Computed values

SnAu2MgBa (I-4m2) | r2SCAN | C11 96.9 GPa | C12 34.5 GPa | C13 51.9 GPa | C33 79.4 GPa | C44 27.9 GPa | C66 13.4 GPa